DFT results

[Fe(C₃H₄N₂)(H₂O)₅]²⁺ dissolved in water, octahedral, quintet, ligand bound by 1 ring N, protonated at ring N; ligand, in any protonation state: pyrazole / ωB97M-V/SMD//B3LYP-D4 with no outer waters / HOMO energy: -8.914 eV / LUMO energy (may be a diffuse state): 0.374 eV / continuum solvation energy: -827.3 kJ/mol / dipole moment (about the center of mass): 10.05 D
aqueous [MnCl2(H2O)4]⁺, octahedral, quintet / ωB97M-V/SMD//B3LYP-D4 with no outer waters / HOMO energy: -10.965 eV / LUMO energy (may be a diffuse state): -2.759 eV / continuum solvation energy: -311.8 kJ/mol / dipole moment (about the center of mass): 4.62 D
[Zn(NO₃)(H₂O)₅]⁺ cation in water, octahedral, singlet, ligand bound by 1 O; ligand, in any protonation state: nitrate / ωB97M-V/SMD//B3LYP-D4 with no outer waters / HOMO energy: -10.502 eV / LUMO energy (may be a diffuse state): 0.405 eV / continuum solvation energy: -420.9 kJ/mol / dipole moment (about the center of mass): 19.64 D
[Cu(C₃H₃NS)(H₂O)₅]²⁺ dissolved in water, octahedral, doublet, ligand bound by 1 ring N; ligand, in any protonation state: thiazole / ωB97M-V/SMD//B3LYP-D4 with no outer waters / HOMO energy: -9.962 eV / LUMO energy (may be a diffuse state): -1.018 eV / continuum solvation energy: -826.5 kJ/mol / dipole moment (about the center of mass): 12.48 D
In(NH₂OH)₂(H₂O)₄³⁺ (aq), octahedral, singlet, ligand bound by 2 O on N, protonated at amine N ×2; ligand, in any protonation state: hydroxylamine / ωB97M-V/SMD//B3LYP-D4 with no outer waters / HOMO energy: -11.208 eV / LUMO energy (may be a diffuse state): -0.100 eV / continuum solvation energy: -1835.0 kJ/mol / dipole moment (about the center of mass): 9.30 D
[Mn(NH₃)₃(OH)(H₂O)]⁺ cation in water, trigonal bipyramidal, sextet / ωB97M-V/SMD//B3LYP-D4 with no outer waters / HOMO energy: -8.652 eV / LUMO energy (may be a diffuse state): 0.621 eV / continuum solvation energy: -329.5 kJ/mol / dipole moment (about the center of mass): 11.59 D
water-solvated [Nb(SO₄)(OH)₃(H₂O)₂] complex, distorted octahedral, singlet, ligand bound by 1 sulfuryl O; ligand, in any protonation state: sulfate / ωB97M-V/SMD//B3LYP-D4 with no outer waters / HOMO energy: -10.456 eV / LUMO energy (may be a diffuse state): -0.049 eV / continuum solvation energy: -218.5 kJ/mol / dipole moment: 17.84 D
Ga(C₃H₄N₂)(H₂O)₅³⁺ (aq), octahedral, singlet, ligand bound by 1 ring N, protonated at ring N; ligand, in any protonation state: pyrazole / ωB97M-V/SMD//B3LYP-D4 with no outer waters / HOMO energy: -10.309 eV / LUMO energy (may be a diffuse state): 0.139 eV / continuum solvation energy: -1845.6 kJ/mol / dipole moment (about the center of mass): 13.35 D
water-solvated [CdF(OH)(H₂O)₃] complex, distorted trigonal bipyramidal, singlet / ωB97M-V/SMD//B3LYP-D4 with no outer waters (remark: a structure keeps a stray imaginary mode) / HOMO energy: -10.113 eV / LUMO energy (may be a diffuse state): 0.453 eV / continuum solvation energy: -200.4 kJ/mol / dipole moment: 11.20 D
[Zn(CHN₄)(H₂O)₅]⁺ cation in water, octahedral, singlet, ligand bound by 1 ring N; ligand, in any protonation state: tetrazolate / ωB97M-V/SMD//B3LYP-D4 with no outer waters / HOMO energy: -10.400 eV / LUMO energy (may be a diffuse state): 0.433 eV / continuum solvation energy: -412.9 kJ/mol / dipole moment (about the center of mass): 20.63 D
aqueous [In(C6H5N3)(H2O)5]³⁺, octahedral, singlet, ligand bound by 1 ring N, protonated at ring N; ligand, in any protonation state: benzotriazole / ωB97M-V/SMD//B3LYP-D4 with no outer waters / HOMO energy: -9.532 eV / LUMO energy (may be a diffuse state): -0.109 eV / continuum solvation energy: -1753.6 kJ/mol / dipole moment (about the center of mass): 16.51 D
aqueous [Ti(C4H3O5)(OH)(H2O)2], distorted octahedral, singlet, ligand bound by 1 alcohol O and 2 carboxyl O; ligand, in any protonation state: L-malate / ωB97M-V/SMD//B3LYP-D4 with no outer waters / HOMO energy: -10.053 eV / LUMO energy (may be a diffuse state): -0.007 eV / continuum solvation energy: -207.3 kJ/mol / dipole moment: 16.94 D
aqueous [WO(C2O4)(OH)2(H2O)], distorted octahedral, singlet, ligand bound by 2 carboxyl O; ligand, in any protonation state: oxalate / ωB97M-V/SMD//B3LYP-D4 with no outer waters / HOMO energy: -10.588 eV / LUMO energy (may be a diffuse state): -0.440 eV / continuum solvation energy: -177.1 kJ/mol / dipole moment: 15.43 D
[Cd(C₃H₃N₂)(H₂O)₅]⁺ cation in water, octahedral, singlet, ligand bound by 1 ring N; ligand, in any protonation state: pyrazole / ωB97M-V/SMD//B3LYP-D4 with no outer waters / HOMO energy: -9.004 eV / LUMO energy (may be a diffuse state): 0.401 eV / continuum solvation energy: -342.1 kJ/mol / dipole moment (about the center of mass): 13.41 D
[Co(NH₃)(OH)(H₂O)₄]⁺ cation in water, quartet state, octahedral geometry / ωB97M-V/SMD//B3LYP-D4 with no outer waters (remark: a structure keeps a stray imaginary mode) / HOMO energy: -9.298 eV / LUMO energy (may be a diffuse state): 0.506 eV / continuum solvation energy: -347.5 kJ/mol / dipole moment (about the center of mass): 5.27 D
aqueous [ZnCl2(H2O)2], tetrahedral, singlet / ωB97M-V/SMD//B3LYP-D4 with no outer waters / HOMO energy: -10.239 eV / LUMO energy (may be a diffuse state): 0.691 eV / continuum solvation energy: -141.6 kJ/mol / dipole moment: 13.58 D